| Crystal | Space group | Functional | ρ_calc [g/cc] | Mean nearest-neighbour distance [angstrom] | Lattice parameter along the a axis [angstrom] | Lattice parameter b [angstrom] | Lattice constant c [angstrom] | Average N-site bond length (4 nearest neighbors) [angstrom] |
|---|---|---|---|---|---|---|---|---|
| ordered InAl0.5Ga0.5NAs | Fmm2, #42 | DFT-PBEsol | 5.717 | 2.130 | 6.712 | 7.870 | 11.09 | 2.091 |